| crystal | space group | system | measured | method | remark | result |
|---|---|---|---|---|---|---|
| dihafnium sulfide (Hf2S) | P6_3/mmc | under uniaxial strain of +2.4% in the [11-20] direction | - | SevenNet-l3i5 (machine-learned potential) | - | volume per atom 20 Å³/atom |
| HfPtPd2 | P4/mmm | - | - | mBEEF | - | volume per atom 15 Å³/atom |
| Sc3CuGa5 | P-62m | - | - | DFT-HSE06 | without LO-TO splitting | ω_max(Γ) 254 cm⁻¹ |
| MgAu2GeS2Se2 | C2 | - | - | DFT-r2SCAN | - | mass per unit volume 5.970 g/cm^3; mean nearest-neighbour (NN) spacing 2.349 Å; lattice parameter a 11.59 Å; lattice parameter b 6.387 Å; unit cell dimension c 6.439 Å; lattice angle β of the conventional cell 123.7 deg |
| CsSnGaCl6 | P312 | - | - | r2SCAN+SOC | - | E_form -1.5 eV atom⁻¹ |
| monoclinic barium carbonate | - | pressurized to 8 GPa | BaCO3 (phase not stated) at ambient pressure: static permittivity 8.53 (291 K, at 0.2 MHz) | DFT-PBEsol | - | ε(0) 10 |
| SrScF5 | P-1 | - | - | PET-MAD-S 1.6 (machine-learned potential) | - | frequency of the lowest Γ-point optical mode (negative values denote imaginary frequencies) -133.8 cm⁻¹ |
| ordered Sn0.125Si0.875 | Cm | - | - | TASK | - | theoretical band gap E_g 0.7 eV |
| Li5H4F | R-3m | - | - | HISS | - | theoretical min. direct gap 5.355 eV |
| Al4CSO3 | Cmc21 | - | - | DFT-PBEsol | - | G_H 62.37 GPa; Young's modulus (Voigt–Reuss–Hill average) 160.6 GPa; maximum zone-centre vibrational frequency of the computational cell 829.6 cm⁻¹; alloy formation enthalpy from the Cmc21 parent compounds Al4CO4 and Al4CS4 -33.11 meV/atom; Voigt-Reuss-Hill Poisson ratio ν_VRH 0.287; speed of sound (longitudinal, polycrystalline) 8.752 km s⁻¹ |
| CuGaAl | P4/nmm | - | - | SOGGA | doubtful: it includes the strain energy of another functional's geometry | E_form -0.1 eV atom⁻¹ |
| ordered CaS0.5Se0.5 | R-3m | +1.5% biaxial strain in (0001), no Poisson relaxation | - | DFT-r2SCAN | - | mean nearest-neighbour (NN) spacing 2.925 Å; shortest bond length from Ca to its first coordination sphere 2.908 Å; longest center-to-vertex distance in the Ca coordination polyhedron 2.975 Å |
| SrMg2H6 | P4/mmm | pressurized to 8 GPa | - | DFT-PBEsol | without LO-TO splitting | ω_max(Γ) 2079 cm⁻¹ |
| ScNiMg | P-62m | - | - | rev-vdW-DF2 | - | E_form -0.3 eV atom⁻¹ |
| Ti2PdAg | Fm-3m | - | - | vdW-DF2 | - | D(E) averaged from about 0.2 eV below to about 0.2 eV above E_F 1.455 states/eV per atom; average Fermi velocity 2.156 10⁵ m/s; spin polarization near the Fermi level 27.98 %; largest local spin magnetic moment μ_spin 0.679 Bohr magnetons |
| BaLaF5 | C2/c | - | - | DFT-r2SCAN | doubtful | m_h* (harmonic average over directions) 2.586 mₑ |